Calculated properties

Calculations on a neutral O vacancy (site 4 of 4) in HfZrTi2O8 [Cmm2] (24-atom cell, from the pure elements) with MACE-MPA-0 (machine-learned potential) yield a defect formation energy of 4.90 eV.
With PBE+D3(BJ), we obtain for a nanosheet of HfSnS₄ [P2/m, No. 10] (1 layer) a cleavage energy Ecl of 0.35 J/m2.
Calculations on a neutral vacancy on the S sublattice (site 2 of 2) in Zn₃S₂Se [P2₁, No. 4] (24-atom cell) with HSE06@PBE yield a calculated largest energy gap near the Fermi level of 2.502 eV and a calculated energy of the lowest unoccupied state relative to the highest occupied state of 2.502 eV.
Calculations on WMoS₃Se [Cm, No. 8] with PET-OMat-S+D3(BJ) (machine-learned potential) yield a volume per atom of 18.2 A^3/atom.